formula, system, method, remark, result
a bilayer of α-In2Se3 (fourfold side down) on α-In2Se3 (fourfold side up) sliding from AcBbA BcCaB to AcBbA CaAbC stacking, "at -4% biaxial strain, sites lettered from the bottom, anions in capitals", r2SCAN+rVV10, "not checked against measurements; a layer's own planes slip at some shifts, so it may keep its form only by symmetry; a change to the β form may be easier than sliding", potential energy barrier for sliding one layer over the other 15.35 meV per unit cell; area-normalized sliding barrier 1.185 meV/Å²
bilayer of α-In2Se3-type In2S3 (fourfold side down) on α-In2Se3-type In2S3 (fourfold side up) sliding from AcBbA BcCaB to AcBbA CaAbC stacking, "atomic planes listed from the bottom, A/B/C for anions and a/b/c for cations", rev-vdW-DF2, "not checked against measurements; a layer's own planes slip at some shifts, so it may keep its form only by symmetry; sensitive to the choice of valence shells; a change to the β form may be easier than sliding", potential energy barrier for sliding one layer over the other 20.11 meV per unit cell; area-normalized sliding barrier 1.534 meV/Å²
bilayer of α-In2Se3-type Ga2Se3 (fourfold side down) sliding from AbBcA BaAcB to AbBcA CbBaC stacking, "atomic planes listed from the bottom, A/B/C for anions and a/b/c for cations", r2SCAN+rVV10, not checked against measurements; a change to the β form may be easier than sliding, sliding barrier (out of AbBcA BaAcB stacking) 16.47 meV per unit cell; sliding barrier per area (out of AbBcA BaAcB stacking) 1.334 meV/Å²; sliding barrier (out of AbBcA CbBaC stacking) 14.69 meV per unit cell